DFT results

| Compound | Symmetry | System | Method | Remark | Result |
|---|---|---|---|---|---|
| SrMgAg2In2 | P-3m1, no. 164 | +1% equibiaxial strain in (0001), other strain components zero | r²SCAN+SOC | - | density of electronic states g(E) within roughly 0.2 eV on either side of the Fermi level 0.398 states/eV per atom; average in-plane stress (tensile positive) 1.472 GPa |
| Sr2Ag2CoO2Se2 | I4/mmm | - | DFT (PBEsol) | - | transverse sound velocity v_t of the polycrystalline aggregate 2.206 km s⁻¹; elastic Debye temperature θ_D 283.7 K |
| Pb2H7NS | Cc, no. 9 | - | rVV10 | - | volume per atom 15.0 Å3/atom |
| ordered LaP0.8Sb0.2 | C2/m, no. 12 | - | DFT (PBEsol) | - | a-axis lattice constant 14.25 Å; b 4.276 Å; cell length c 10.55 Å; mass per unit volume 5.585 g cm⁻³; mean nearest-neighbour (NN) spacing 2.979 Å; conventional unit cell angle β 119.6 degrees |
| AlBiS | Cmc2_1, no. 36 | -3% equibiaxial strain in (001), other strain components zero | DFT-LDA | - | calculated VBM–CBM gap 0.00 eV |
| Co3Ni | P6_3/mmc, no. 194 | under 8 GPa pressure | r2SCAN meta-GGA | - | density of electronic states g(E) within roughly 0.2 eV on either side of the Fermi level 0.501 states/eV per atom; degree of spin polarisation around E_F -51.16 %; highest spin moment of any atom 1.809 μ_B |
| Pd2Cu2Ag3 | Cm, no. 8 | biaxially strained by +2% in the (010) plane | EAM (force field) | - | elastic strain energy 2.669 meV atom⁻¹; average in-plane stress (tensile positive) 1.271 GPa |
| Ta5Mo2 | R-3m, no. 166 | - | DFT (PBEsol) | - | density of electronic states g(E) within roughly 0.2 eV on either side of the Fermi level 0.964 states/eV per atom |
| Ti2NiZn5 | I4/mmm | - | HSE06 hybrid DFT | - | volume per atom 14.2 Å3/atom |
| SnInO4 | I-4m2, no. 119 | biaxially strained by -1.2% in the (110) plane | r2SCAN meta-GGA | - | a-axis lattice constant 4.072 Å; cell length c 10.35 Å; mass per unit volume 5.762 g cm⁻³; mean nearest-neighbour (NN) spacing 2.059 Å; smallest first-neighbour distance of indium 2.108 Å; longest center-to-vertex distance in the In coordination polyhedron 2.238 Å |
| BaRh2Sb2 | I4/mmm, no. 139 | in the BaRh2As2 lattice | r2SCAN meta-GGA | - | mean nearest-neighbour (NN) spacing 2.697 Å; average distance from the Sb site to its 4 nearest neighbors 2.533 Å |
| Hf3S4SeTe | P3m1 | +1.6% biaxial strain in the (0001) plane, other dimensions held | HSE06+D3(BJ) | - | calculated VBM–CBM gap 0.00 eV |
| Ge8H26Al2N4 | P-1, no. 2 | - | rVV10 | doubtful | harmonic mean of the directional hole effective masses 2.755 mₑ |
| CuPdAgIn | Pmm2, no. 25 | - | DFT (PBEsol) | doubtful | refractive index at a wavelength of 589 nm 1.735 |
| Ca2PdAu3Al2 | P3m1, no. 156 | - | r2SCAN meta-GGA | - | second-order elastic constant C33 53.00 GPa; second-order elastic constant C44 33.17 GPa; polycrystalline Poisson's ratio ν (Hill average) 0.292; polycrystalline longitudinal sound velocity 3.419 km s⁻¹; transverse sound velocity v_t of the polycrystalline aggregate 1.852 km s⁻¹; elastic Debye temperature θ_D 224.7 K |
| SrIn6Zn4 | P-6m2, no. 187 | - | DFT-LDA | doubtful | density of electronic states g(E) within roughly 0.4 eV on either side of the Fermi level 0.415 states/eV per atom |